Calculated properties

| compound | symmetry | system | method | remark | result |
|---|---|---|---|---|---|
| Cs2NaCrF6 | No. 225 | neutral point defect Vac_Cs, 40-atom supercell, referenced to the pure elements | LDA | doubtful: it includes the strain energy of another functional's geometry | formation energy 4.3 eV |
| Nb3WSi2C6 | No. 156 | - | PBEsol | - | density of states within about 0.4 eV of the Fermi level 0.451 states/eV per atom |
| Ca2Mn3O8 | C2/m | - | HSE06 | not the ground state | formation energy -2.2 eV/atom |
| Ba4Mg5La | No. 123 | neutral point defect Vac_Ba (8-fold site), 40-atom supercell, referenced to the pure elements | r2SCAN | - | formation energy 1.3 eV |